Calculated properties

Formula	System	Theory	Remark	Result
bare Cu(111) surface	surface Cu atom (bonded to 9 Cu, and to C of the adsorbate; 0.1 Å above the adsorbate-free surface's top heavy atom; one of 3 alike) beside the adsorbed product of the step W(CO)6 → W(CO)5* + CO*, 1.14 nm⁻² coverage	r2SCAN on r2SCAN+rVV10 geometries	the product may have lower forms	ground-state QTAIM charge of Cu 0.10 e; Q_Bader of Cu (final state, incl. core-hole charge) 0.57 e
bare Cu2O(111)	surface Cu atom (bonded to O, and to N of the adsorbate; 0.4 Å below the adsorbate-free surface's top heavy atom; one of 2 alike) beside intact adsorbed HfCp(NMe2)3, coverage 0.81 per nm²	r2SCAN on r2SCAN+rVV10 geometries	another termination may be more stable; the surface is metastable, as it has a lower form; partly dissociated, with a bond stretched by over 18%	ground-state QTAIM charge of Cu 0.51 e; Q_Bader of Cu (final state, incl. core-hole charge) 1.07 e; difference between the highest and lowest initial-state Cu 2p3/2 shifts of like atoms 0.07 eV